{"compound": "N vacancy plus H close to the interface between Al2O3 and the (0001) face of GaN", "system": "0.9 Å into the GaN from its (000-1) nitrogen-face interface with Al2O3 (interface 2)", "method": "HISS", "remark": "one site in one model; shallow levels aren't counted; the passivant doesn't stay bonded at the defect", "equilibrium charge state with E_F = E_VBM of GaN [e]": 4, "stable charge q at the GaN conduction-band edge Fermi level position [e]": 0.00}